When a Si dangling bond (backed by two Si and one Ge, a centre of the Pb family) with N in place of the Si near the interface of SiO2 on Si0.5Ge0.5(001) pseudomorphic to Si (0.9 Å deep in Si0.5Ge0.5, measured from interface 1) is calculated with HISS (remark: one site in one model; shallow levels aren't counted), the charge state stable throughout the band gap of Si0.5Ge0.5 is 0.00 e.